{"compound": "Ba4In2O", "space_group": "I4_1/amd, tetragonal", "system": "Bi on the In site (Bi_{In}), site fraction 1/8", "method": "DFT (r2SCAN)", "ΔE_sub [eV]": -0.92}
{"compound": "HfZrSn2S8", "space_group": "I-4m2", "method": "DFT (r2SCAN)", "calculated band-gap energy [eV]": 1.29}
{"compound": "CoSbS3", "space_group": "C2/m", "method": "hybrid DFT (HSE06)", "calculated band-gap energy [eV]": 0.00}
{"compound": "Ag2BrI", "space_group": "P6_3mc, hexagonal", "system": "two-dimensional (2D) nanosheet, 2-layer slab", "method": "GLLB-SC", "calculated band-gap energy [eV]": 2.42}
{"compound": "CGa2Ti6", "space_group": "P-62m, hexagonal", "system": "neutral H at an interstitial site (H_{i}), calculated in a cell of 27 atoms", "method": "DFT (r2SCAN)", "average DOS within approximately ±0.4 eV of the Fermi level [states/eV per atom]": 0.682}
{"compound": "HgPb3Sn2Te6", "space_group": "Pm, monoclinic", "system": "P on the Te site (P_{Te}) (next to 5 Pb and 1 Sn), site fraction 1/12", "method": "r2SCAN+SOC", "remark": "doubtful: it includes the strain energy of another functional's geometry", "ΔE_sub [eV]": 1.22}
{"compound": "TiVMo2N4", "space_group": "P-6m2", "method": "PET-OMat-S (machine-learned potential)", "lowest zone-centre optic mode frequency (negative when imaginary) [cm-1]": 124.1}
{"compound": "Al2As3B", "space_group": "I-4m2, tetragonal", "method": "DD-RSH-CAM", "calculated largest eigenvalue gap in the neighborhood of the Fermi level [eV]": 1.492, "calculated highest occupied to lowest unoccupied eigenvalue gap [eV]": 1.492}
{"compound": "CrIrTi2", "space_group": "Fm-3m, cubic", "method": "DFT-PBEsol", "magnetic moment [μB/atom]": 0.14}
{"compound": "Cu4LaP3", "space_group": "P4/mmm, tetragonal", "system": "As on the P site (As_{P}) (4-fold site), site fraction 1/12", "method": "DFT (r2SCAN)", "a [angstrom]": 3.886, "c-axis length [angstrom]": 8.428, "⟨d⟩ from the doped site to its 4 NNs [angstrom]": 2.450, "volume change per atom [%]": 0.747}
{"compound": "Cd2RaSb2", "space_group": "P-3m1, trigonal", "method": "r2SCAN+SOC", "remark": "doubtful: it includes the strain energy of another functional's geometry", "ΔHf [eV per atom]": -0.64}
{"compound": "BaCaSn2Zn2", "space_group": "P-3m1, trigonal", "system": "neutral Ba vacancy (V_{Ba}), calculated in a cell of 24 atoms", "method": "DFT (r2SCAN)", "average nearest-neighbor outward relaxation at the defect site [angstrom]": 0.031, "displacement d_max of the most displaced host atom [angstrom]": 0.091}
{"compound": "Ge3RuSr", "space_group": "P6_3/mmc, hexagonal", "system": "neutral Sr vacancy (V_{Sr}), 30-atom supercell, elemental reference states", "method": "PET-OMAD-S (machine-learned potential)", "defect formation energy [eV]": 2.61}
{"compound": "TiIr2In", "space_group": "P4/mmm", "system": "(110) surface, 10.5 Å film", "method": "r2SCAN+rVV10", "work function [eV]": 4.66}
{"compound": "Al4As4CdSe (11-20)", "space_group": "R3m, rhombohedral", "system": "4.0 Å slab", "method": "DFT-PBEsol", "ionisation energy [eV]": 5.68}
{"compound": "MoRu7", "space_group": "P-6m2", "system": "(11-20) surface, 6.8 Å film", "method": "hybrid DFT (HSE06)", "work function [eV]": 4.43}
{"compound": "Au4Cu5Ni (110)", "space_group": "P4/mmm, tetragonal", "system": "6.2 Å slab", "method": "PET-OMat-S (machine-learned potential)", "surface energy per unit area [J/m^2]": 1.26}
{"compound": "NaO4U", "space_group": "R-3m, rhombohedral", "system": "neutral U vacancy (V_{U}), calculated in a cell of 24 atoms", "method": "DFT-PBEsol", "max. atomic spin moment ms [μ_B]": 0.745}
{"compound": "Pt3Bi4Te2", "space_group": "P31m", "method": "DFT-PBEsol", "remark": "without LO-TO splitting", "highest optical phonon frequency at Γ [cm-1]": 155}
{"compound": "Pt3Si4Zr2 (110)", "space_group": "Cmce, orthorhombic", "system": "5.1 Å slab", "method": "r2SCAN+SOC", "work function [eV]": 4.56}
{"compound": "Ag4Al5Ca2", "space_group": "Fmmm, orthorhombic", "method": "hybrid DFT (HSE06)", "average DOS within approximately ±0.4 eV of the Fermi level [states/eV per atom]": 0.267}
{"compound": "Nb3Ag2", "space_group": "I4/mmm", "method": "PET-MAD-S 1.6 (machine-learned potential)", "bulk modulus B [GPa]": 139}
{"compound": "SbSiTi (100)", "space_group": "P4/nmm, tetragonal", "system": "10.8 Å slab", "method": "DFT-PBEsol", "work function [eV]": 4.31}
{"compound": "Cu2NiTi", "space_group": "P2_1/m, monoclinic", "method": "r2SCAN+rVV10", "atomic volume [Å3/atom]": 12.2}